Computed values

compound; system; method; remark; bond dissociation energy at 0 K [eV]
the gas-phase dissociation CH2I2 → CHI2 + H; -; CCSD(T)//ωB97X-D3(BJ); not checked against measurements; 4.07
the gas-phase dissociation NbI5 → NbI4 + I; -; B2GP-PLYP-D3(BJ)//ωB97X-D3(BJ); not checked against measurements; 1.75
gas-phase dissociation Ge(NMe2) → Ge + NMe2; -; B2GP-PLYP-D3(BJ)//ωB97X-D3(BJ); "not checked against measurements; an atom's spin-orbit lowering may be too small"; 3.27
the gas-phase dissociation Ir(hfac)(C2H4) → Ir(hfac) + C2H4; hfac: hexafluoroacetylacetonato; PBE0-D3(BJ)//ωB97X-D3(BJ); not checked against measurements; 2.58
removal of one fluorine atom from an isolated CHF2Br molecule to leave CHFBr; -; CCSD(T)//ωB97X-D3(BJ); not checked against measurements; 5.02
removal of one hydrogen atom from an isolated InH2I molecule to leave InHI; -; PBE0-D3(BJ)//ωB97X-D3(BJ); not checked against measurements; 2.74
cleavage of the Ni(CO)2–PH3 bond in gas-phase Ni(CO)2(PH3); -; ωB97M-V//ωB97X-D3(BJ); not checked against measurements; 1.08
gas-phase dissociation Mo(NtBu)Cl → MoCl + NtBu; -; r2SCAN-D4//ωB97X-D3(BJ); not checked against measurements; 4.56
gas-phase dissociation GeCl2(OMe) → GeCl(OMe) + Cl; -; CCSD(T)//ωB97X-D3(BJ); not checked against measurements; 1.78
cleavage of the SiH–NiPr2 bond in gas-phase SiH(NiPr2); -; r2SCAN-D4//ωB97X-D3(BJ); not checked against measurements; 3.80
removal of one chlorine atom from an isolated MoOCl2 molecule to leave MoOCl; -; r2SCAN-D4//ωB97X-D3(BJ); not checked against measurements; 4.45
the gas-phase dissociation SOI2 → SI2 + O; -; CCSD(T)//ωB97X-D3(BJ); not checked against measurements; 3.77
the gas-phase dissociation RhCl(OH) → Rh(OH) + Cl; -; ωB97M-V//ωB97X-D3(BJ); not checked against measurements; 3.43
the gas-phase dissociation ScFCl2 → ScFCl + Cl; -; B2GP-PLYP-D3(BJ)//ωB97X-D3(BJ); not checked against measurements; 5.24
the gas-phase dissociation AcOH → OAc + H; parent molecule: acetic acid; B2GP-PLYP-D3(BJ)//ωB97X-D3(BJ); not checked against measurements; 4.52
removal of one chlorine atom from an isolated POCl molecule to leave PO; -; r2SCAN-D4//ωB97X-D3(BJ); not checked against measurements; 3.84